First-principles data

DFT-PBE gives CoCuIn (P3m1) a mean atomic volume of 14 Å³ per atom.